Calculated properties

ordered TiGe₀.₅Si₁.₅ (space group No. 21), +2.4% [001] uniaxial strain, lateral dimensions fixed by DFT-PBE => computed energy gap 0.00 eV
Ta₃SbN₄O₄ (space group No. 8) by DFT-PBEsol => V/N 13.6 Å^3/atom